r2SCAN meta-GGA run on Ba2HfTiRh2Sb4 (C222) finished: density = 7.400 g cm⁻³, mean nearest-neighbour (NN) spacing = 2.886 angstrom, lattice parameter a = 5.979 angstrom, lattice parameter b = 14.99 angstrom, cell parameter along the c axis = 5.979 angstrom, average distance from the Sb site to its 4 nearest neighbors = 2.741 angstrom
DFT (PBEsol) run on InCoF6 (R-3) finished: shear sound speed (polycrystalline) = 2.429 km/s, Debye temperature derived from elastic moduli = 332.9 K
HSE12s run on LaAgMgGa4 (P4/mmm) finished: calculated energy band gap = 0.00 eV
SG4 run on silver tetrachloroaluminate (AgAlCl4) (I-4) finished: ΔHf = -1.12 eV per atom
DFT (PBEsol) run on MoGeO2 (C2/m) (remark: doubtful: it relaxed to a cell whose proportions differ from the given one's by over 8%) finished: ΔHf = -1.32 eV per atom
TM run on WNbSiN (Pmm2) (remark: doubtful: it includes the strain energy of another functional's geometry) finished: ΔHf = -0.32 eV per atom
r2SCAN meta-GGA run on CsBiS2 (R-3m) finished: cell volume per atom = 30.8 Å3/atom
PET-OMAD-S (machine-learned potential) run on Hf2SnSb3 (P-4m2), +2.25% biaxial strain in the (100) plane finished: lowest optical phonon frequency at Γ (imaginary shown as negative) = 61.83 cm-1
DFT (PBEsol) run on Cu2ZnSnO4 (C2/m) finished: average electron effective mass = 0.47 m0
DFT-LDA run on Mn2SnTe4 (Cmmm) (remark: not the ground state) finished: B0 = 49 GPa
DFT-LDA run on potassium tellurate (K2TeO4) (I4/mmm) finished: ΔHf = -1.75 eV per atom
PET-OMat-S (machine-learned potential) run on CaPtWO6 (P312) finished: cell volume per atom = 13.5 Å3/atom